crystal & symmetry & system & theory & remark & result & expt. \\
\hline
orthorhombic HfZrSi$_2$O$_8$ & Cmm2 & - & PBE0 & - & calculated smallest direct gap 5.354 eV & - \\
monoclinic ScInN$_2$ & C2/m & under biaxial strain of +4.5% in the (001) plane & r2SCAN & doubtful & energy relative to the unstrained cell 43.49 meV/atom & - \\
AlN & F-43m & +1.6% biaxial strain in the (001) plane, other dimensions held & GW (G₀W₀@PBE) & - & calculated band gap 4.50 eV & unstrained AlN (zinc blende, F-43m): band gap 5.34 eV (indirect) \\
zinc-blende SiGe & - & applied [110]–[001] shear of +3.38% & PET-OMat-S (machine-learned potential) & - & lowest optical phonon at the zone centre (negative if imaginary) 393.8 cm⁻¹ & - \\